hydroxylated m-HfO₂(-111) surface with terminal OH, bridging OH and H₂O coverages of 2.3, 2.3 and 2.3 nm⁻², Hf atom (bonded to 4 Cl, and to 2 O of the surface) of intact adsorbed HfCl4, surface concentration Γ = 0.76 nm⁻²; PBEsol ΔSCF on r²SCAN+rVV10 geometries (remark: its lab check passed, but had no case like this; its calibration, in a metal, may not carry over; a bond of the surface opens; less sure for a transition metal in a compound); Hf 4f7/2 binding energy (referenced to the vacuum level of the adsorbate-free surface, calibrated to one measured line) 21.52 eV